Computed values

crystal	case	theory	remark	solute binding energy relative to a substitutional site in bulk Al, negative if bound [eV]
Bi at the fcc Al Σ7 (321)[-111] symmetric tilt GB	substituting for Al 0.8 Å from the boundary plane, one solute atom per 1.19 nm²	r2SCAN	this method missed its lab check	-1.14